Simulation summary

amorphous InGaZnO4 (cooled at 3 K/ps), Ga atom (bonded to 5 O; 2.83 Å from the defect) at interstitial H (charge -1; as a hydroxyl; nearest metals In at 2.3 Å, Ga at 2.5 Å, In at 2.5 Å, Ga at 2.8 Å and Zn at 3.0 Å) | HSE06 on r²SCAN geometries (remark: such values missed their lab check; a learned potential made the glass; metals trap two of the electrons, and in HSE06 such forms are almost never as stable as charge +1) | ⁷¹Ga quadrupole coupling constant (C_Q) 27.3 MHz